Within r2SCAN, BiMoO4 in C2/c is found to have an energy of the lowest non-altermagnetic order relative to the lowest altermagnetic order of -56.1 meV per magnetic atom.

VO2 in Pmn2_1 was studied in r2SCAN+U, where its energy of the lowest non-altermagnetic order relative to the lowest altermagnetic order equals -30.2 meV per magnetic atom.

Within r2SCAN+U, Mn2O3 in C2/c is found to have an energy of the lowest non-altermagnetic order relative to the lowest altermagnetic order of -45.4 meV per magnetic atom.

CuSiO3 in C2/c was studied in r2SCAN+U, where its energy of the lowest non-altermagnetic order relative to the lowest altermagnetic order equals -1.5 meV per magnetic atom.

Within r2SCAN, Mn2TiO6 in P4_2/mnm is found to have an energy of the lowest non-altermagnetic order relative to the lowest altermagnetic order of -8.9 meV per magnetic atom.

KCrVOS2 in Imma was studied in r2SCAN, where its energy of the lowest non-altermagnetic order relative to the lowest altermagnetic order equals -0.9 meV per magnetic atom.

Within r2SCAN+U, Li2CrNbV2O8 in C2/c is found to have an energy of the lowest non-altermagnetic order relative to the lowest altermagnetic order of -0.1 meV per magnetic atom.

Ba2Mn2O5 in Ama2 was studied in r2SCAN, where its energy of the lowest non-altermagnetic order relative to the lowest altermagnetic order equals -14.0 meV per magnetic atom.

NbMoO4 in I41md was studied in r2SCAN+U, where its energy of the lowest non-altermagnetic order relative to the lowest altermagnetic order equals -5.9 meV per magnetic atom.

Within r2SCAN+U+rVV10, Mo2OBr2 in C2/m is found to have an energy of the lowest non-altermagnetic order relative to the lowest altermagnetic order of -1.0 meV per magnetic atom.

Gd2GeO5 in P2_1/c was studied in r2SCAN, where its energy of the lowest non-altermagnetic order relative to the lowest altermagnetic order equals -0.1 meV per magnetic atom.

Within r2SCAN, Mo3Co2C in P4132 is found to have an energy of the lowest non-altermagnetic order relative to the lowest altermagnetic order of -17.0 meV per magnetic atom.

TiTcO4 in P2_12_12 was studied in r2SCAN+U, where its energy of the lowest non-altermagnetic order relative to the lowest altermagnetic order equals -5.0 meV per magnetic atom.

LiNiO2 in C2/c was studied in r2SCAN+U, where its energy of the lowest non-altermagnetic order relative to the lowest altermagnetic order equals -10.2 meV per magnetic atom.

CuMoO4 in P2_1 was studied in r2SCAN+U, where its energy of the lowest non-altermagnetic order relative to the lowest altermagnetic order equals -2.0 meV per magnetic atom.

AlV2O4 in Imma was studied in r2SCAN+U, where its energy of the lowest non-altermagnetic order relative to the lowest altermagnetic order equals -14.4 meV per magnetic atom.

Within r2SCAN, Sr3VO6 in Cmc2_1 is found to have an energy of the lowest non-altermagnetic order relative to the lowest altermagnetic order of -3.7 meV per magnetic atom.

Within r2SCAN, Mn3NiCu2 in P4_2/mmc is found to have an energy of the lowest non-altermagnetic order relative to the lowest altermagnetic order of -92.1 meV per magnetic atom.

Within r2SCAN+U, ZnMo2O4 in Fd-3m is found to have an energy of the lowest non-altermagnetic order relative to the lowest altermagnetic order of -4.3 meV per magnetic atom.

InOsO4 in P2_1/c was studied in r2SCAN, where its energy of the lowest non-altermagnetic order relative to the lowest altermagnetic order equals -2.1 meV per magnetic atom.

Within r2SCAN, SrCrN2 in I-42d is found to have an energy of the lowest non-altermagnetic order relative to the lowest altermagnetic order of -141.2 meV per magnetic atom.

In2VO5 in Pna2_1 was studied in r2SCAN+U, where its energy of the lowest non-altermagnetic order relative to the lowest altermagnetic order equals -0.8 meV per magnetic atom.

MnSiO3 in P21/c was studied in r2SCAN+U, where its energy of the lowest non-altermagnetic order relative to the lowest altermagnetic order equals -0.7 meV per magnetic atom.